In experiments on ZnO (F-43m), the band gap is 3.27 eV (zinc blende). HSE06@PBE predicts that B3 zinc(II) oxide has a calculated bandgap energy of 2.54 eV. PW91 predicts that cubic CsRbCd2F6 (Fm-3m, cubic) has a calculated bandgap energy of 3.27 eV. r2SCAN gives Nb3AsP2 (Cc) a calculated bandgap energy of 0.00 eV. PBEsol predicts that a two-dimensional (2D) nanosheet of MoSSe (uniaxial strain of +0.5% in the sheet plane, transverse to the shortest primitive vector) has a calculated bandgap energy of 1.67 eV.